Calculated properties

Crystal  Symmetry  System  Method  Result
Mg2Ni3P  P63/mmc  -  DFT-PBEsol  volume 12.5 Å³/atom
InAlBSb₃  Cm  (010) slab, 8.3 Å thin film  DFT-PBEsol  electron affinity 4.41 eV